Simulation summary

[revPBE+D3] cubic pyrochlore Cd₂Re₂O₇: spin moment at the Re site = 0.00 μB